DFT results

HSE12s gives TaMo15Ga8C8 in P3m1 a density of states within about 0.4 eV of the Fermi level of 0.457 states/eV per atom.

optB88-vdW gives Cr substituting for Mn in MnTe2 in Cmcm (1 in 8) a density of states within about 0.4 eV of the Fermi level of 0.379 states/eV per atom, a spin polarisation near the Fermi level of -7.86 %, a net spin moment of the cell of 0.704 μB and a largest spin moment on one atom of 3.191 μB.

r2SCAN gives Hf substituting for Ti (site 2 of 2) in Ti3NiS6 in P-31c (1 in 12) a density of states within about 0.4 eV of the Fermi level of 0.443 states/eV per atom.

PBEsol+D3 gives Ge substituting for Si (site 2 of 3) in Mg9Si5 in P63/m, no. 176 (sublattice concentration 1/10) a density of states within about 0.4 eV of the Fermi level of 0.129 states/eV per atom.

SOGGA gives Pb substituting for Mg in SrMg2Rh2 in I4/mmm, no. 139 (sublattice concentration 1/10) a density of states within about 0.4 eV of the Fermi level of 0.461 states/eV per atom.

HSE06 predicts that YCu6Ga6 in C2/m has a density of states within about 0.4 eV of the Fermi level of 0.205 states/eV per atom.

PBEsol gives a neutral H interstitial in Ca2Rh3CuSb4 in P-4m2 (30-atom cell) a density of states within about 0.4 eV of the Fermi level of 0.518 states/eV per atom.

r2SCAN gives Fe substituting for Pd (site 1 of 2) in TiAl3-type TaPd3 (sublattice concentration 1/27) a density of states within about 0.4 eV of the Fermi level of 0.382 states/eV per atom, a spin polarisation near the Fermi level of -8.87 %, a net spin moment of the cell of 2.248 μB and a largest spin moment on one atom of 2.566 μB.

r2SCAN predicts that Bi substituting for Sb in NaCl-type CeSb (sublattice concentration 1/16) has a density of states within about 0.4 eV of the Fermi level of 0.835 states/eV per atom, a spin polarisation near the Fermi level of 83.80 %, a net spin moment of the cell of 15.32 μB and a largest spin moment on one atom of 0.920 μB.

r2SCAN predicts that a neutral Te vacancy in Sr4SbTe3 in Pm-3m, no. 221 (32-atom supercell) has a density of states within about 0.4 eV of the Fermi level of 0.459 states/eV per atom.

PBEsol predicts that Y2Pd3AgAl4 in P-4m2, no. 115 (remark: doubtful: it relaxed to a cell whose proportions differ from the given one's by over 8%) has a density of states within about 0.4 eV of the Fermi level of 0.603 states/eV per atom.

r2SCAN+SOC gives Sn substituting for Si in LaPdSi in P63/mmc (1 in 8) a density of states within about 0.4 eV of the Fermi level of 0.715 states/eV per atom.

r2SCAN predicts that Ru substituting for Fe in Ni3Fe in P63/mmc (1 in 6) has a density of states within about 0.4 eV of the Fermi level of 0.704 states/eV per atom, a spin polarisation near the Fermi level of -56.87 %, a net spin moment of the cell of 30.55 μB and a largest spin moment on one atom of 3.216 μB.

HSE06+D3(BJ) predicts that NbWMoSe6 in Cm, no. 8 has a density of states within about 0.4 eV of the Fermi level of 0.270 states/eV per atom.

HSE06 gives a neutral O vacancy in K2TiRuO6 in Fm-3m, no. 225 (40-atom supercell) a density of states within about 0.4 eV of the Fermi level of 0.319 states/eV per atom.

optB88-vdW predicts that Pd substituting for Au in Y5Ru2Au in Fmmm, no. 69 (sublattice concentration 1/4) has a density of states within about 0.4 eV of the Fermi level of 0.804 states/eV per atom.

r2SCAN+SOC predicts that MgCu2SnTe4 in P-42m, no. 111 (remark: doubtful: the average over energy may be far from the value at the Fermi level itself, and can even change the other way) has a density of states within about 0.4 eV of the Fermi level of 0.155 states/eV per atom.

HSE06+D3(BJ) predicts that TaMo3S7Se in P3m1 has a density of states within about 0.4 eV of the Fermi level of 0.162 states/eV per atom.

PBEsol predicts that W substituting for Al in MnAl in Pm-3m, no. 221 (doped with 25% tungsten) has a density of states within about 0.4 eV of the Fermi level of 0.811 states/eV per atom, a spin polarisation near the Fermi level of -76.66 %, a net spin moment of the cell of 4.999 μB and a largest spin moment on one atom of 1.331 μB.

MGGAC gives In3Ga3S8 in Imm2 a density of states within about 0.4 eV of the Fermi level of 0.270 states/eV per atom.

TPSS gives Cr substituting for Ti in AlB2-type TiB2 in P6/mmm (25% Cr) a density of states within about 0.4 eV of the Fermi level of 0.271 states/eV per atom, a spin polarisation near the Fermi level of 15.53 %, a net spin moment of the cell of 1.37 μB and a largest spin moment on one atom of 1.400 μB.

r2SCAN gives a neutral H interstitial in NbRhPtZn in I-4m2 (32-atom cell) a density of states within about 0.4 eV of the Fermi level of 0.471 states/eV per atom.

r2SCAN gives Ga substituting for In in CaLaZnIn in F-43m (1 in 8) a density of states within about 0.4 eV of the Fermi level of 0.538 states/eV per atom.

HSE06 gives Al substituting for Ga in Zr2InGa2 in P4/mbm, no. 127 (sublattice concentration 1/12) a density of states within about 0.4 eV of the Fermi level of 0.359 states/eV per atom.

HSE06 gives Sc substituting for Zr in Zr2RhPt3Si4 in P-4m2, no. 115 (sublattice concentration 1/8) a density of states within about 0.4 eV of the Fermi level of 0.178 states/eV per atom.

r2SCAN gives Nb substituting for Zr in Zr2PtGa2 in P4/mbm, no. 127 (sublattice concentration 1/12) a density of states within about 0.4 eV of the Fermi level of 0.383 states/eV per atom.

LDA gives a neutral Mg-on-Zn antisite in MgIrZn in C2/m (36-atom cell) a density of states within about 0.4 eV of the Fermi level of 0.536 states/eV per atom.

r2SCAN predicts that Ba5BiAs2 in I4/mcm, no. 140 (remark: doubtful: the average over energy may be far from the value at the Fermi level itself, and can even change the other way) has a density of states within about 0.4 eV of the Fermi level of 0.485 states/eV per atom.

r2SCAN gives Ni substituting for Cu (site 2 of 2) in Cu3Sn in I4/mmm, no. 139 (sublattice concentration 1/24) a density of states within about 0.4 eV of the Fermi level of 0.249 states/eV per atom.

r2SCAN+rVV10 predicts that Co substituting for Al (next to 6 Al and 8 Ru) in Ru2Al3 in I4/mmm (1 in 15) has a density of states within about 0.4 eV of the Fermi level of 0.286 states/eV per atom, a spin polarisation near the Fermi level of -0.01 %, a net spin moment of the cell of 2.743 μB and a largest spin moment on one atom of 2.271 μB.

PBEsol gives ScB4 in P4/mbm, no. 127 a density of states within about 0.4 eV of the Fermi level of 0.129 states/eV per atom.

HSE03 gives a neutral Ag antisite on the Sn site (4-fold site) in Ba2Ag4Sn3Ge in P-4m2, no. 115 (30-atom supercell) a density of states within about 0.4 eV of the Fermi level of 0.430 states/eV per atom.